Computed values

Calculations on cubic AlAu2Zr3 in Fd-3m with r2SCAN yield an interband part of Im ε(ω) at a photon energy of 0.5 eV of 87, an interband part of Im ε(ω) at a photon energy of 0.75 eV of 56, an interband part of Im ε(ω) at a photon energy of 1 eV of 36, an interband part of Im ε(ω) at a photon energy of 1.25 eV of 31, an interband part of Im ε(ω) at a photon energy of 1.5 eV of 26 and an interband part of Im ε(ω) at a photon energy of 2 eV of 19.

Calculations on cubic CrNbRuZn in F-43m with r2SCAN yield an interband part of Im ε(ω) at a photon energy of 3 eV of 36 and an interband part of Im ε(ω) at a photon energy of 5 eV of 8.4.

Calculations on tetragonal AgCaIn6 in P4/mmm with r2SCAN yield an interband part of Im ε(ω) at a photon energy of 3 eV of 11 and an interband part of Im ε(ω) at a photon energy of 5 eV of 2.6.

With r2SCAN, we obtain for tetragonal CInScY2 in P4/mmm an interband part of Im ε(ω) at a photon energy of 0.5 eV of 22, an interband part of Im ε(ω) at a photon energy of 0.75 eV of 17, an interband part of Im ε(ω) at a photon energy of 1 eV of 15, an interband part of Im ε(ω) at a photon energy of 1.25 eV of 14, an interband part of Im ε(ω) at a photon energy of 1.5 eV of 14 and an interband part of Im ε(ω) at a photon energy of 2 eV of 20.